{"formula": "tetragonal ZnSnP2(101)/tetragonal ZnSiAs2(101) heterointerface, lattice match 2", "xc": "r2SCAN+rVV10", "remark": "not checked against measurements", "barrier height for holes going from ZnSnP2 to ZnSiAs2 [eV]": -0.16, "barrier height for electrons going from ZnSiAs2 to ZnSnP2 [eV]": -0.20}
{"formula": "orthorhombic LiB3O5(100)/rhombohedral RbHoS2(10-14) heterointerface", "xc": "r2SCAN+rVV10 with HSE06 band edges", "remark": "4f levels left out", "barrier height for holes going from LiB3O5 to RbHoS2 [eV]": -4.34, "barrier height for electrons going from RbHoS2 to LiB3O5 [eV]": 0.92}